Formula & System & Functional & Remark & Lattice parameter a [angstrom] & c-axis lattice parameter [angstrom] \\
\hline
wurtzite AlN with La on 33.3% of the cation sites & (0001) film at +2% biaxial strain, one quasi-random Al32La16N48 cell & LDA & not checked against measurements & 3.414 & 5.253 \\
wz-Al$_{0.75}$Sc$_{0.25}$N with a cation-site Ga concentration of 8.33% & (0001)-oriented film at +3% biaxial strain, single Al$_{32}$Sc$_{12}$Ga$_{4}$N$_{48}$ special quasirandom structure & PBEsol & not checked against measurements & 3.326 & 4.835 \\